Calculated properties

1. monoclinic Ba2LaAg5Se6 (#12): AMSET without the carriers' screening of phonons (r2SCAN's bands fitted to HSE06's, with spin-orbit coupling) POP share of the total hole scattering rate at 600 K (pure crystal) 98 %, thermoelectric power factor (PF) anisotropy ratio, best/worst axis, with hole doping optimized for the best axis (AMSET, T = 600 K) 5.0, peak thermoelectric power factor (PF) for holes along the most favorable axis calculated with AMSET at 600 K 3.8 μW/(cm K²), p-type conductivity at p = 10¹⁹ cm⁻³ and 600 K (AMSET) 7 S/cm, μ_h (p = 10¹⁹ cm⁻³, 600 K, AMSET) 4 cm²/Vs
2. cubic Lu3Au3Sb4 (#220), temperature: 600, bands: hse06, carriers: holes, doping: 19: AMSET without the carriers' screening of phonons (r2SCAN's bands fitted to HSE06's, with spin-orbit coupling) POP share of the total hole scattering rate at 600 K (pure crystal) 80 %, Fröhlich scattering rate for holes in the pristine material at 600 K 50.4 per ps, p-type Seebeck coefficient S (10¹⁹ cm⁻³, 600 K, AMSET) 528 μV K⁻¹
3. trigonal Mg3Sb2 (magnesium antimonide) (#164): AMSET without the carriers' screening of phonons (r2SCAN's bands fitted to HSE06's, with spin-orbit coupling) POP share of the total hole scattering rate at 600 K (pure crystal) 96 %, thermoelectric power factor (PF) anisotropy ratio, best/worst axis, with hole doping optimized for the best axis (AMSET, T = 600 K) 3.4, peak thermoelectric power factor (PF) for holes along the most favorable axis calculated with AMSET at 600 K 10.6 μW/(cm K²), p-type conductivity at p = 10¹⁹ cm⁻³ and 600 K (AMSET) 53 S/cm, μ_h (p = 10¹⁹ cm⁻³, 600 K, AMSET) 33 cm²/Vs
4. Cd2Se3S (Pc): AMSET without the carriers' screening of phonons (r2SCAN's bands fitted to HSE06's, with spin-orbit coupling) POP share of the total hole scattering rate at 600 K (pure crystal) 98 %, thermoelectric power factor (PF) anisotropy ratio, best/worst axis, with hole doping optimized for the best axis (AMSET, T = 600 K) 1.1, peak thermoelectric power factor (PF) for holes along the most favorable axis calculated with AMSET at 600 K 19.9 μW/(cm K²), p-type conductivity at p = 10¹⁹ cm⁻³ and 600 K (AMSET) 25 S/cm, μ_h (p = 10¹⁹ cm⁻³, 600 K, AMSET) 16 cm²/Vs
5. AgCuSiTe3 (Cc), temperature: 600, bands: hse06, carriers: holes, doping: 19: AMSET without the carriers' screening of phonons (r2SCAN's bands fitted to HSE06's, with spin-orbit coupling) POP share of the total hole scattering rate at 600 K (pure crystal) 81 %, Fröhlich scattering rate for holes in the pristine material at 600 K 24.6 per ps, p-type conductivity at p = 10¹⁹ cm⁻³ and 600 K (AMSET) 132 S/cm, p-type Seebeck coefficient S (10¹⁹ cm⁻³, 600 K, AMSET) 326 μV K⁻¹
6. tetragonal Cd4BeSe5 (#82): AMSET without the carriers' screening of phonons (r2SCAN's bands fitted to HSE06's, with spin-orbit coupling) POP share of the total hole scattering rate at 600 K (pure crystal) 96 %, thermoelectric power factor (PF) anisotropy ratio, best/worst axis, with hole doping optimized for the best axis (AMSET, T = 600 K) 1.0, peak thermoelectric power factor (PF) for holes along the most favorable axis calculated with AMSET at 600 K 8.8 μW/(cm K²), p-type conductivity at p = 10¹⁹ cm⁻³ and 600 K (AMSET) 15 S/cm, μ_h (p = 10¹⁹ cm⁻³, 600 K, AMSET) 10 cm²/Vs
7. PbBi2Te4 (R-3m), temperature: 600, bands: hse06, carriers: holes, doping: 19: AMSET without the carriers' screening of phonons (r2SCAN's bands fitted to HSE06's, with spin-orbit coupling) POP share of the total hole scattering rate at 600 K (pure crystal) 74 %, Fröhlich scattering rate for holes in the pristine material at 600 K 84.7 per ps, p-type conductivity at p = 10¹⁹ cm⁻³ and 600 K (AMSET) 182 S/cm, p-type Seebeck coefficient S (10¹⁹ cm⁻³, 600 K, AMSET) 258 μV K⁻¹
8. Cu3AgP8 (P1), temperature: 600, bands: hse06, carriers: holes, doping: 19: AMSET without the carriers' screening of phonons (r2SCAN's bands fitted to HSE06's, with spin-orbit coupling) POP share of the total hole scattering rate at 600 K (pure crystal) 48 %, Fröhlich scattering rate for holes in the pristine material at 600 K 14.1 per ps, p-type conductivity at p = 10¹⁹ cm⁻³ and 600 K (AMSET) 111 S/cm, p-type Seebeck coefficient S (10¹⁹ cm⁻³, 600 K, AMSET) 457 μV K⁻¹